DFT-HSE06 run on magnesium iridium silicide MgIr3Si7 (R-3c), r2SCAN structure finished: Fermi velocity averaged over the Fermi surface = 4.75 ×10⁵ m/s
DFT-PBEsol run on lutetium nickel silicide Lu2Ni3Si5 (Ibam), r2SCAN structure, axes c < a < b finished: Fermi velocity averaged over the Fermi surface = 5.21 ×10⁵ m/s
DFT-r2SCAN run on beryllium boride Be4B (P4/nmm), r2SCAN structure finished: Fermi velocity averaged over the Fermi surface = 12.4 ×10⁵ m/s
LAK run on La-Ni-Sn compound LaNiSn2 (Cmcm), r2SCAN structure, axes a < c < b finished: Fermi velocity averaged over the Fermi surface = 6.03 ×10⁵ m/s